Calculated properties

| Compound | Space group | Method | Result |
|---|---|---|---|
| Hf4CoSi | I422 | r²SCAN | EFG V_zz (Hf) 16.2 ×10²¹ V/m²; Hf quadrupolar asymmetry parameter η_Q 0.27; Hf NQCC (absolute value) 1318 MHz; maximum hafnium nuclear quadrupole resonance (NQR) frequency 280 MHz; EFG V_zz (Co) -1.38 ×10²¹ V/m²; Co quadrupolar asymmetry parameter η_Q 0.06 |
| Al(SH)S | Pm, No. 6 | r2SCAN+rVV10 | calculated bandgap 4.0 eV |